Calculated properties

At the hybrid DFT (HSE06) level, the Si_Hf-Sc_Hf associate in monoclinic hafnia (charge 0, spin 1/2, about C1 symmetry, nucleus: Hf with 7 O at 2.02 to 2.33 Å, 3.54 Å from the atom with the most spin) (remark: a lower, rearranged state exists; the isotropic part lacks core polarization) shows an isotropic component of the ¹⁷⁷Hf hyperfine tensor of -9.33 MHz and a ¹⁷⁷Hf dipolar HFC A_dip (A∥ = A_iso + 2A_dip) of 0.70 MHz. According to DFT (r2SCAN), an O atom (bonded to 2 In, 1 Ga and 1 Zn; 3.23 Å from the defect) at interstitial H (charge +1; as a hydroxyl; nearest metals Zn at 2.5 Å, Zn at 2.6 Å, In at 2.8 Å, In at 2.8 Å and In at 3.2 Å) in amorphous InGaZnO_x (In/Ga/Zn molar ratio 2/1/2) (remark: not checked against measurements; a learned potential made the glass; includes a lasting rearrangement of the glass; without the cell's charged background, about 0.2 eV higher per unit of positive charge; with the core hole its sign may differ) has an initial-state O 1s core-level binding energy shift relative to the O average in the defect-free film of 0.05 eV and an O 1s binding energy shift in the initial-state approximation, relative to the same atom without the defect of 0.03 eV. At the hybrid DFT (HSE06) level, the Fe_Ga-C_O associate in beta-gallium(III) oxide (charge +1, spin 2, on the Ga site with 6 O at a mean 2.00 Å and the O site with 3 Ga at a mean 1.87 Å, about Cs symmetry, nucleus: O with 2 Ga at 1.84 to 1.95 Å and 1 Fe at 1.93 Å, 1.93 Å from the atom with the most spin, mean of 2 alike) (remark: may be spin-contaminated) shows a Fermi contact hyperfine coupling a_iso of ¹⁷O of -16.4 MHz, an A_dip(¹⁷O) (A∥ = A_iso + 2A_dip) of 2.17 MHz, an e²qQ/h for ¹⁷O of 4.08 MHz, a ηQ of 0.55, a net unpaired spin inside the atomic Voronoi polyhedron of 0.128 electrons and a Ns↑ − Ns↓ in the atom's PAW sphere of 0.008 electrons. According to HSE06 on r2SCAN geometries, a Ga atom (bonded to 4 O; 3.57 Å from the defect) at an O vacancy holding one H (charge -1; as H on metal; the missing O was bonded to 2 In and 2 Zn; nearest metals Zn at 1.7 Å, Zn at 1.9 Å, In at 2.4 Å, Zn at 2.5 Å and Ga at 3.2 Å) in amorphous In-Ga-Zn oxide (In:Ga:Zn = 3:1:1) (remark: such values missed their lab check; a learned potential made the glass; it may ionize in a larger cell; metals trap two of the electrons, and in HSE06 such forms are almost never as stable as charge +1; includes a lasting rearrangement of the glass) has a nuclear quadrupole coupling constant C_Q of ⁷¹Ga of -12.1 MHz. According to LAK on r2SCAN geometries, a Ga atom (bonded to 4 O; 3.24 Å from the defect) at an O vacancy holding one H (charge -1; as H on metal; the missing O was bonded to 1 Ga and 3 Zn; nearest metals Zn at 1.7 Å, Ga at 1.8 Å, Zn at 2.1 Å, Zn at 2.1 Å and Ga at 3.4 Å) in amorphous InGaZnO_x (In/Ga/Zn molar ratio 1/3/6) (remark: such values missed their lab check; a learned potential made the glass; it may ionize in a larger cell; metals trap two of the electrons, and in HSE06 such forms are almost never as stable as charge +1) has a nuclear quadrupole coupling constant C_Q of ⁷¹Ga of 15.5 MHz. At the TASK level, W_Hf near the interface of monolayer WS2 capped with amorphous HfO2 (interface 1, depth 5.7 Å into a-HfO2, 6 oxygen neighbors) (remark: one site in one model; shallow levels aren't counted) shows a ground-state charge for an electron chemical potential at the VBM of monolayer WS2 of 2 e and a lowest-energy charge state when the Fermi level is at the conduction band edge of the WS2 monolayer of 1 e. At the G0W0@ωB97X-D3(BJ)//ωB97X-D3(BJ) level, gaseous HfCl4(AsH3) (name: (arsine)tetrachlorohafnium) (remark: not checked against measurements) shows an ionisation energy of occupied level 7, counted from the highest, degenerate levels grouped of 13.2 eV, an ionisation energy of occupied level 8, counted from the highest, degenerate levels grouped of 14.1 eV, an ionisation energy of occupied level 9, counted from the highest, degenerate levels grouped of 14.5 eV, an ionisation energy of occupied level 10, counted from the highest, degenerate levels grouped of 22.0 eV, an ionisation energy of occupied level 11, counted from the highest, degenerate levels grouped of 24.4 eV and an ionisation energy of occupied level 12, counted from the highest, degenerate levels grouped of 24.8 eV. At the HSE06 ΔSCF on r2SCAN+rVV10 geometries level, a surface Ti atom (bonded to 5 O, and to Cl of the adsorbate; 0.8 Å below the adsorbate-free surface's top heavy atom; one of 2 alike) beside reacted SiCl4 (split into Cl3Si (on O and Ti) and Cl (on Ti)) on bare (101) surface of anatase TiO2 (adsorbed at a surface density of 0.86 × 10¹⁴ per cm²) (remark: its lab check passed, but had no case like this; its calibration, in a metal, may not carry over; other products may be lower; less sure for a transition metal in a compound) shows an EB(Ti 2p3/2) (adsorbate-free surface E_vac = 0, calibrated to one experimental line) of 463.46 eV. According to r2SCAN+rVV10, F replacing a dangling-bond O with a single Si back bond near the interface between amorphous SiO2 and monolayer MoS2 (within non-crystalline SiO2, 0.5 Å from interface no. 1) (remark: one site in one model; shallow levels aren't counted) has an energetically favored charge state across the whole bandgap of monolayer (ML) MoS2 of 0.00 e. At the r2SCAN+rVV10 level, the reaction In-O + H2 → In-H + H-O of one molecule with one In-O bond in In2O3 (amorphous) (one 2.05 Å bond screened for low product energy, nearest neighbours 5 O for the attacked In and 3 In for the leaving O, whose remaining bonds lie 100° and 141° from this one) (remark: this method missed its lab check on reaction energies; a learned potential made the glass; other bonds change too; the search is unsure in glasses with a metal; reducing the cations instead may be far more favourable; the attacked bond doesn't fully break) shows a ΔGr (T = 25 °C, pi = 1 bar for every gas) of 0.06 eV, a ΔGr (T = 400 °C, pi = 1 bar for every gas) of 0.56 eV and a ΔGr (T = 900 °C, pi = 1 bar for every gas) of 1.24 eV. According to ωB97M-V/SMD//B3LYP-D4, the aqueous reaction SiF3(NHBH2) + H3PO4 → BH2(NH2) + SiF3(OP(O)(OH)2) (undissociated molecules at 1 mol/L in pure water, no explicit solvent) (remark: checked against only a few measurements) has a change in Gibbs energy on reaction at 25 °C of -30.7 kJ mol⁻¹ and an electronic energy change of the reaction of -35.7 kJ mol⁻¹. At the r2SCAN+rVV10 level, the Pt(110)/Hf0.5Zr0.5O2(100)/Pt(110) heterostructure in short circuit with Hf0.5Zr0.5O2 in the P42/nmc phase (8 cation planes thick, ordered alloy, clamped to the polar phase's lattice, pseudocubic indices, fourfold axis in the plane along the polar phase's long axis, fcc Pt strained to fit the film, abrupt single-domain model, at the narrower of its two interfaces) (remark: not checked against measurements; the electrode is strained by up to 5.7%; an electrode reconstructed; the film reconstructed here) shows a d(outermost film cations–first electrode plane) of 2.59 Å, an out-of-plane buckling of the electrode's atomic layer adjacent to the film of 0.69 Å, a Bader charge per unit area of the electrode half nearer the interface of -0.55 e/nm², a mean Bader charge on the outermost oxygen atoms of the film of -1.14 e and a greatest out-of-plane protrusion of the film's O atoms past its interfacial cation layer of 1.14 Å.